First-principles data

formula & space group & method & remark & energy of formation [eV per atom] \\
\hline
As2Sr2CaCu2O8 & I4/mmm & MACE-MPA-0 (machine-learned potential) & doubtful: it includes the strain energy of another functional's geometry & -1.64 \\